| crystal | symmetry | case | theory | mean nearest-neighbor separation [Å] | vertical distance between the film's topmost and bottommost nuclei [Å] | minimum interatomic distance [Å] |
|---|---|---|---|---|---|---|
| Zr2Ga | I4/mcm | (101) surface, 4.2 Å film | PBEsol | 2.792 | 2.530 | 2.783 |